hafnium nickel silicide (HfNiSi) (P-62m, No. 189); Boltzmann equation in r2SCAN (remark: without scattering by electrons; metallic, and in good metals electrons carry most of the heat; the lattice part leaves out scattering by electrons, so may be too high); ratio of the best direction's lattice thermal conductivity to the worst's at 300 K by the Boltzmann equation in r2SCAN 2.19; lattice thermal conductivity in its worst direction at 300 K by the Boltzmann equation in r2SCAN 5.73 W/(m K); mean lattice thermal conductivity in r2SCAN at 300 K 8 W/(m K)
CuZn2GaS4 (P2221); Boltzmann equation in r2SCAN; ratio of the best direction's lattice thermal conductivity to the worst's at 300 K by the Boltzmann equation in r2SCAN 1.04; lattice thermal conductivity in its worst direction at 300 K by the Boltzmann equation in r2SCAN 14.42 W/(m K); mean width of the phonons, as a share of their frequency, at 300 K by the Boltzmann equation in r2SCAN 2.12 %; mean lattice thermal conductivity in r2SCAN at 300 K 14.7 W/(m K)
ordered Cs0.25Rb0.75IrTaO6 (P312, No. 149); Boltzmann equation in r2SCAN (remark: without scattering by spins); ratio of the best direction's lattice thermal conductivity to the worst's at 300 K by the Boltzmann equation in r2SCAN 4.59; lattice thermal conductivity in its worst direction at 300 K by the Boltzmann equation in r2SCAN 0.48 W/(m K); mean lattice thermal conductivity in r2SCAN at 300 K 1.64 W/(m K)
ZrTiRu2Rh2Al2 (R-3m); Boltzmann equation in r2SCAN (remark: without scattering by electrons; metallic, and in good metals electrons carry most of the heat; the lattice part leaves out scattering by electrons, so may be too high); ratio of the best direction's lattice thermal conductivity to the worst's at 300 K by the Boltzmann equation in r2SCAN 1.01; lattice thermal conductivity in its worst direction at 300 K by the Boltzmann equation in r2SCAN 18.75 W/(m K); mean lattice thermal conductivity in r2SCAN at 300 K 18.8 W/(m K)
Mg2Mn(CN2)3 (C2/m, No. 12); Boltzmann equation in r2SCAN (remark: without scattering by spins); ratio of the best direction's lattice thermal conductivity to the worst's at 300 K by the Boltzmann equation in r2SCAN 2.05; lattice thermal conductivity in its worst direction at 300 K by the Boltzmann equation in r2SCAN 8.39 W/(m K); mean lattice thermal conductivity in r2SCAN at 300 K 11.5 W/(m K)
aluminum bismuth antimonide (Al2BiSb) (I-42d, No. 122); Boltzmann equation in r2SCAN+rVV10; ratio of the best direction's lattice thermal conductivity to the worst's at 300 K by the Boltzmann equation in r2SCAN 1.13; lattice thermal conductivity in its worst direction at 300 K by the Boltzmann equation in r2SCAN 16.86 W/(m K); mean width of the phonons, as a share of their frequency, in r2SCAN with dispersion forces at 300 K 0.3 %; mean lattice thermal conductivity at 300 K by the Boltzmann equation in r2SCAN 18.29 W/(m K)
iron aluminum nitride (FeAlN2) (P-4m2, No. 115); Boltzmann equation in r2SCAN (remark: without scattering by spins); ratio of the best direction's lattice thermal conductivity to the worst's at 300 K by the Boltzmann equation in r2SCAN 1.23; lattice thermal conductivity in its worst direction at 300 K by the Boltzmann equation in r2SCAN 83.67 W/(m K); mean lattice thermal conductivity at 300 K by the Boltzmann equation in r2SCAN 96.43 W/(m K)
samarium aluminum oxide (Sm4Al2O9) (P2_1/c, No. 14), temperature: 300; Boltzmann equation in r2SCAN; ratio of the best direction's lattice thermal conductivity to the worst's at 300 K by the Boltzmann equation in r2SCAN 1.20; mean width of the phonons, as a share of their frequency, in r2SCAN at 300 K 3.8 %; share of the lattice thermal conductivity that is tunnelling between modes at 300 K by the Boltzmann equation in r2SCAN 39.27 %
RbSn3Sb3 (P3m1); Boltzmann equation in r2SCAN+rVV10 (remark: without scattering by electrons; metallic, and in good metals electrons carry most of the heat; the lattice part leaves out scattering by electrons, so may be too high); ratio of the best direction's lattice thermal conductivity to the worst's at 300 K by the Boltzmann equation in r2SCAN 2.08; lattice thermal conductivity in its worst direction at 300 K by the Boltzmann equation in r2SCAN 0.62 W/(m K); mean lattice thermal conductivity at 300 K by the Boltzmann equation in r2SCAN 1.07 W/(m K)
yttrium scandium nitride (Y5ScN6) (C2/m, No. 12); Boltzmann equation in r2SCAN; ratio of the best direction's lattice thermal conductivity to the worst's at 300 K by the Boltzmann equation in r2SCAN 1.04; lattice thermal conductivity in its worst direction at 300 K by the Boltzmann equation in r2SCAN 7.61 W/(m K); mean width of the phonons, as a share of their frequency, at 300 K by the Boltzmann equation in r2SCAN 3.02 %; mean lattice thermal conductivity at 300 K by the Boltzmann equation in r2SCAN 7.70 W/(m K)
La3Ga2AlCr2O12 (P1, No. 1); Boltzmann equation in r2SCAN (remark: without scattering by spins); ratio of the best direction's lattice thermal conductivity to the worst's at 300 K by the Boltzmann equation in r2SCAN 1.21; lattice thermal conductivity in r2SCAN at 300 K in the worst direction 3.50 W/(m K); mean lattice thermal conductivity at 300 K by the Boltzmann equation in r2SCAN 3.89 W/(m K)
rhenium gallium germanide (ReGaGe) (I4mm, No. 107); Boltzmann equation in r2SCAN; ratio of the best direction's lattice thermal conductivity to the worst's at 300 K by the Boltzmann equation in r2SCAN 1.10; lattice thermal conductivity in its worst direction at 300 K by the Boltzmann equation in r2SCAN 15.16 W/(m K); mean width of the phonons, as a share of their frequency, in r2SCAN at 300 K 0.6 %; mean lattice thermal conductivity at 300 K by the Boltzmann equation in r2SCAN 16.18 W/(m K)